GFN1-xTB (tight binding) run on 4H-silicon carbide (P6₃mc, No. 186), starting from P63mc structure 1 finished: relative energy vs. the P3m1 polymorph = -468.4 meV/atom